Computed values

compound & system & theory & number of unpaired electrons outside 4f shells in charge state +2 & number of unpaired electrons outside 4f shells in charge state +1 & number of unpaired electrons outside 4f shells in charge state 0 & number of unpaired electrons outside 4f shells in charge state -1 & number of unpaired electrons outside 4f shells in charge state -2 \\
\hline
bixbyite dysprosium oxide & iron incorporated on the dysprosium sublattice, site 8a, first coordination shell 6 × O, average site–O distance 2.28 Å & DFT-r2SCAN & 3 & 4 & 5 & 4 & 3 \\